First-principles data

crystal & symmetry & system & functional & remark & result \\
\hline
CsKZnSn & Ama2, No. 40 & - & r2SCAN50 & - & computed maximum gap around the Fermi energy 2.933 eV; computed E$_{gap}$ (HOMO-LUMO) 2.933 eV \\
ordered LaAs$_{0.5}$Sb$_{0.5}$(1 1 0) surface & P4/mmm, No. 123 & 12.6 Å thin film & HISS+SOC & doubtful: the gap is so narrow that the bands may be crossed or inverted & computed energy gap 0.03 eV \\
TlPdF$_{3}$ & Pm$\bar{3}$m, No. 221 & - & r2SCAN+SOC & - & DOS within ~0.4 eV of E$_{F}$ 0.281 states/eV per atom \\
LaH$_{6}$P$_{3}$O$_{12}$ & P3, No. 143 & As$_{\mathrm{P}}$, 1 in every 9 substituted & SevenNet-l3i5+D3(BJ) (machine-learned potential) & - & energy of substitution 3.92 eV \\
2H-AgAlO$_{2}$(10$\bar{1}$0) surface & - & 7.5 Å thin film & DFT (r2SCAN) & - & electron affinity χ 3.82 eV \\
CaAuAs & P-6m2 & (11-20) surface, 6.5 Å film & BEEF-vdW & doubtful: the k-mesh, or the interpolation on it, may be too coarse & DOS within ~0.2 eV of E$_{F}$ 0.242 states/eV per atom \\
PdAu$_{2}$In$_{6}$ & Immm, No. 71 & - & DFT-PBEsol & - & volume per atom 22.6 A^3/atom \\
Ti$_{3}$VC$_{2}$N$_{2}$(0 1 0) surface & Cm, No. 8 & 7.4 Å thin film & BEEF-vdW & doubtful: it includes the strain energy of another functional's geometry & surface energy 2.97 J m-2 \\
TiTaSn$_{4}$ & I4/mcm, No. 140 & - & DFT-PBEsol & - & DOS within ~0.4 eV of E$_{F}$ 0.669 states/eV per atom \\
U$_{3}$FePt$_{2}$Ga$_{3}$ & P$\bar{6}$, No. 174 & - & DFT (r2SCAN) & doubtful & DOS within ~0.4 eV of E$_{F}$ 0.988 states/eV per atom; near-E$_{F}$ spin polarization 52.59 %; maximum local spin moment 2.320 Bohr magnetons; formation energy referenced to the P$\bar{6}$2m phases of UPtGa and UFeGa -16.02 meV atom⁻¹ \\
Cs5H4Br & C2/m & (100) surface, 13.2 Å film & HSEsol & - & computed minimum direct band gap 3.155 eV \\
Cs$_{2}$SnCl$_{3}$Br & I4mm, No. 107 & - & DFT-PBEsol & without LO-TO splitting & ω$_{max}$(Γ) 170 cm^-1 \\
SrIrCuO$_{5}$(0 1 0) surface & C2/c, No. 15 & 9.4 Å thin film & MACE-MPA-0 (machine-learned potential) & - & surface energy 1.07 J m-2 \\
ordered Ta$_{0.8}$Nb$_{0.2}$Ir & P4/mmm, No. 123 & Ti$_{\mathrm{Ta}}$ (site 2 of 2), 1 in every 16 substituted & MACE-MPA-0 (machine-learned potential) & - & energy of substitution -0.35 eV \\
Ti$_{3}$MoZn$_{2}$ & Cmmm, No. 65 & - & N12 & - & volume per atom 15.3 A^3/atom \\
δ-AuSn & P63/mmc & Y substituting for Au, 1 in 16 & r2SCAN+SOC & doubtful: it includes the strain energy of another functional's geometry & energy of substitution -0.31 eV \\
AuSnBi$_{2}$(1 0 0) surface & Pmmn, No. 59 & 7.8 Å thin film & hybrid DFT (HSE06) & doubtful: it includes the strain energy of another functional's geometry & surface energy 0.40 J m-2 \\
PtAg$_{5}$(10$\bar{1}$0) surface & P$\bar{6}$2m, No. 189 & 12.8 Å thin film & r2SCAN+SOC & - & DOS within ~0.2 eV of E$_{F}$ 0.287 states/eV per atom \\
CoHfF$_{6}$ & Fm$\bar{3}$m, No. 225 & - & DFT (r2SCAN) & doubtful: the run may have ended in a false, metastable or unconverged electronic or spin state & DOS within ~0.4 eV of E$_{F}$ 0.518 states/eV per atom; near-E$_{F}$ spin polarization -100 % \\
LiH$_{3}$Se$_{2}$O$_{6}$ & Pc, No. 7 & neutral V$_{\mathrm{O}}$ (site 4 of 6), 48-atom cell, chemical potentials of the pure elements & DFT (LDA) & doubtful: it includes the strain energy of another functional's geometry & energy of formation 3.38 eV \\
Na2CrMoO4 & P2/m & W substituting for Mo, 1 in 4 & r2SCAN+rVV10 & doubtful & maximum local spin moment 2.571 Bohr magnetons \\
HfZr$_{3}$Ti$_{4}$N$_{8}$ & R3m, No. 160 & vanadium-on-Ti substitution (site 3 of 4), dopant: V, 25% & DFT (r2SCAN) & - & DOS within ~0.4 eV of E$_{F}$ 0.443 states/eV per atom \\
Sc4Rh2Ga & R-3m & (0001) surface, 21.8 Å film & vdW-DF3-opt1 & - & E$_{vac}$ − E$_{F}$ 2.97 eV \\
ScAlTa$_{2}$O$_{8}$ & P2/m, No. 10 & - & hybrid DFT (HSE06) & - & computed maximum gap around the Fermi energy 3.941 eV; computed E$_{gap}$ (HOMO-LUMO) 3.941 eV \\
Pt3TeSSe4 & P3, #143 & neutral tellurium-on-selenium antisite defect (site 2 of 2), 27-atom cell, from the pure elements & hybrid DFT (HSE06) & doubtful: it includes the strain energy of another functional's geometry & energy of formation 0.04 eV \\
Ba$_{3}$SiO & Pnma, No. 62 & neutral V$_{\mathrm{Si}}$, 40-atom cell, chemical potentials of the pure elements & DFT-PBEsol & - & energy of formation 2.01 eV \\
ordered MgS$_{0.2}$Se$_{0.8}$(0 1 0) surface & Immm, No. 71 & 5.4 Å thin film & r2SCAN+D3(BJ) & doubtful: it includes the strain energy of another functional's geometry & surface energy 0.53 J m-2 \\
Cu2HgSnTe4 & I-42m & W substituting for Sn, 1 in 4 & DFT (LDA) & doubtful: it includes the strain energy of another functional's geometry & energy of substitution 2.62 eV \\
CsHgTlCl$_{6}$ & P312, No. 149 & - & rev-vdW-DF2 & doubtful & harmonic average of the effective mass of holes over crystal directions 4.462 m_0 \\
Sc$_{2}$PtRh$_{7}$In$_{6}$ & Pm, No. 6 & - & DFT (r2SCAN) & - & formation energy referenced to the R$\bar{3}$m phases of ScRh$_{4}$In$_{3}$ and ScPt$_{4}$In$_{3}$ 6.389 meV atom⁻¹ \\
YNiSn & P-62m & - & DFT-PBEsol & - & DOS within ~0.2 eV of E$_{F}$ 0.383 states/eV per atom; G$_{Hill}$ 57.21 GPa; Hill Young's modulus E$_{H}$ 145.3 GPa; elastic tensor component C$_{11}$ 179.6 GPa; elastic tensor component C$_{12}$ 55.95 GPa; elastic tensor component C$_{13}$ 83.38 GPa \\
MgLaIrGe2 & - & (100) film, about 12 Å thick & DFT-PBEsol & - & E$_{vac}$ − E$_{F}$ 3.66 eV \\